Calculations on an ordered monolayer of the phosphonic acid C6H2F5O3P (R-PO(OH)2 → RPO3H* + H*, R = pentafluorophenyl, H* on a surface anion) on bare monoclinic ZrO2(-111) with optB88-vdW on rev-vdW-DF2 geometries (remark: this kind of calculation missed its lab check; at one density or more, protons moved, so the layer isn't quite the equation's product) yield a packing density with the lowest energy per molecule (out of 2.25 and 3.38) of 2.25 molecules/nm².
Calculations on an In atom (bonded to 6 O; 3.83 Å from the defect) at interstitial H (charge -1; as H on metal; nearest metals Ga at 1.6 Å, In at 2.3 Å, In at 2.9 Å, In at 3.5 Å and In at 3.6 Å) in amorphous indium gallium oxide with an atomic In:Ga ratio of 2:1 with HSE06 on r2SCAN geometries (remark: such values missed their lab check, which had only other elements; a learned potential made the glass; usually not the lowest form at this charge; includes a lasting rearrangement of the glass) yield a quadrupole coupling C_Q of ¹¹⁵In of 193 MHz.
With harmonic transition-state theory on r2SCAN+rVV10//rev-vdW-DF2, we obtain for the surface reaction Al(CH<sub>3</sub>)<sub>2</sub>Cl(ads) → Al(CH<sub>3</sub>)<sub>2</sub>(ads) + Cl(ads) on CoAl(110) (Al/Co termination, Al precoverage 14.3 nm⁻²) (0.91 nm² surface supercell) (remark: the same calculation in rev-vdW-DF2 missed its lab check on clean surfaces' barriers; it may split as it lands; the slab's lower magnetic state isn't used; further bonds break past the saddle) a log10 of the forward rate constant in s⁻¹ (200 °C) of 10.6, a log10 of the forward rate constant in s⁻¹ (300 °C) of 11.0 and a log10 of the forward rate constant in s⁻¹ (400 °C) of 11.3.
With HSE06 on r2SCAN geometries, we obtain for an O atom (bonded to 4 Zn at 1.91 to 1.99 Å) in amorphous gallium zinc oxide with an atomic Ga:Zn ratio of 1:2 (non-defective cell, melt-quench realization 3) (remark: such values missed their lab check; a learned potential made the glass) a quadrupole coupling C_Q of ¹⁷O of 1.56 MHz.
With r2SCAN ΔSCF on r2SCAN+rVV10 geometries, we obtain for a C atom (in a molecule with no bond to the surface; bonded to 2 C and 2 Co) of intact adsorbed dicobalt hexacarbonyl tert-butylacetylene on α-cristobalite SiO<sub>2</sub>(101) slab with single (Q3) silanols at a coverage of 4.9 nm⁻² (surface coverage 0.61 nm⁻²) (remark: not checked against measurements) a core-level C 1s binding-energy shift (relative to C bonded to 2 C and 2 Co in gaseous CCTBA) of -0.39 eV, an initial-state part of the C 1s shift (relative to C bonded to 2 C and 2 Co in gaseous CCTBA) of 0.14 eV and a final-state (screening) part of the C 1s shift (relative to C bonded to 2 C and 2 Co in gaseous CCTBA) of -0.53 eV.
Calculations on a 4-atom In cluster on Rh(111) (lowest form found, unreacted with the surface) with RPBE (remark: the same calculation in r2SCAN+rVV10 missed its lab check) yield a binding energy per atom against isolated adatoms (positive if bound) of 0.01 eV, an energy to detach one atom as an isolated adatom of 0.04 eV, a binding energy per atom against free atoms (positive if bound) of 2.89 eV and an energy to split into adsorbed clusters of 2 and 2 atoms of 0.04 eV.
Calculations on RuCl₂(CO)₃ on Al-terminated RuAl(100) with a preadsorbed CH₃CH(CH₂)CH₃ density of 1.9 × 10¹⁴ cm⁻² (1.07 nm² cell) with optB88-vdW//rev-vdW-DF2 (remark: the same calculation in rev-vdW-DF2 missed its lab check on clean surfaces; it may split as it lands; an adsorbed state may be short-lived) yield a change in adsorption energy from the clean surface (positive if weaker) of -0.04 eV.
Calculations on the reaction MoO2I2* → MoOI2* + O* on Mo(321) precovered with 7.2 CH3 per nm² (1.11 nm² cell) with RPBE//rev-vdW-DF2 (remark: the layer rearranges into a higher form than its reference, and a lower one may exist; the saddle has no imaginary mode on a rigid slab; the search may have missed a lower arrangement of the layer) yield an activation barrier from the adsorbed reactant of 0.71 eV.
With r2SCAN, we obtain for N-doped ZnSe (F-43m, 6.9×10²⁰ cm⁻³, 3.12% of Se sites substituted) (non-SOC calculation, ordered array of neutral impurities, host at its undoped r2SCAN lattice constants) (remark: not checked against measurements) a Fermi level below the valence band edge (undoped host with as many holes in jellium) of 0.143 eV.
With r2SCAN, we obtain for the vacancy–Si complex (Va<sub>O</sub>–Si<sub>Y</sub>) in cubic yttria (charge +2, C1 symmetry, local vibrational mode: the highest of 4) (remark: its lab check passed, but had no case like this) an isotope shift of the harmonic wavenumber (³⁰Si in place of ²⁸Si at the defect's Si) of -11.5 cm-1.
Calculations on Hf<sub>0.25</sub>Zr<sub>0.75</sub>O<sub>2</sub> + 3.12 at.% Ti (cation basis), orthorhombic Pbca, antipolar (zero external stress, random alloy modelled by one Zr<sub>24</sub>Hf<sub>7</sub>TiO<sub>64</sub> SQS) with r2SCAN+rVV10 yield an effective coordination number of O of 3.4 and a mean bond length of O of 2.139 Å.
Calculations on the S–O complex (S<sub>P</sub>–O<sub>P</sub>) in zinc blende gallium phosphide (charge +1, spin 1/2, about Cs symmetry, nucleus: P with 4 Ga at 2.36 Å, 5.98 Å from the atom with the most spin, mean of 2 alike) with PBEsol on HSE06 geometries (remark: this charge is never the stable one) yield a net spin on the atom (in its Voronoi cell) of 0.018 electrons.
With HSE06 on r2SCAN geometries, we obtain for an O atom (bonded to 1 In and 2 Ga; 2.85 Å from the defect) at an O vacancy (charge 0; the missing O was bonded to 2 In and 1 Ga; nearest metals In at 1.6 Å, Ga at 1.8 Å, In at 2.7 Å, Ga at 3.0 Å and Ga at 3.3 Å) in amorphous In-Ga oxide (In:Ga = 1:2) (remark: such values missed their lab check; a learned potential made the glass) a quadrupole coupling C_Q of ¹⁷O of 5.97 MHz.
With HSE06 + one-dimensional multiphonon theory, we obtain for Ga on the As site in ZB gallium arsenide (total magnetization (μB): 3 for q = +1, 2 for q = 0) (remark: the spin is unsure; such values missed their lab check badly, and real capture can be far faster) a direct multiphonon capture cross-section at 300 K (hole capture at charge 0) of 1.9e-14 cm², a direct multiphonon capture cross-section at 150 K (hole capture at charge 0) of 2.2e-14 cm², a direct multiphonon capture cross-section at 450 K (hole capture at charge 0) of 1.5e-14 cm², a direct multiphonon capture coefficient at 300 K (hole capture at charge 0) of 2.8e-07 cm³/s and an activation energy of the capture cross-section near 300 K (hole capture at charge 0) of -0.01 eV.
Calculations on the B interstitial in beta-silicon nitride in P6<sub>3</sub>/m, no. 176 with HSE06 (remark: a lower state may be missing; the guest may have taken a host atom's site; the host's gap may be too narrow; this method missed its lab check) yield a transition level above valence band (-3/-4) of 5.07 eV and a transition level below conduction band (-3/-4) of 0.69 eV.
Calculations on a regular Si-Si bond with added 2 F near the interface of SiO2 on Si0.75Ge0.25(001) strained to Si (1.5 Å into the Si0.75Ge0.25 from interface 1) with HISS (remark: one site in one model; includes a wider rearrangement of the stack; its depth differs with its charge; not checked against measurements) yield a passivation reaction energy (negative if exothermic) exchanging atoms with F2 molecules (Fermi level at mid-gap of Si0.75Ge0.25) of -7.81 eV and a passivation reaction energy (negative if exothermic) from 2 HF, releasing H2 (Fermi level at mid-gap of Si0.75Ge0.25) of -1.73 eV.